Calculations on a surface Cu atom (bonded to 11 Cu, and to Mo of the adsorbate; 1.1 Å below the adsorbate-free surface's top heavy atom) beside the adsorbed product of the step MoCl5 → MoCl4* + Cl* on bare Cu(110) (coverage 0.93 per nm²) with RPBE ΔSCF on r2SCAN+rVV10 geometries (remark: its lab check passed, but had no case like this; the product may have lower forms) yield a Cu 2p3/2 core-level binding energy relative to EF (calibrated against one experimental peak) of 932.69 eV and a Cu 2p3/2 relative binding energy (substrate line set to zero) of -0.12 eV.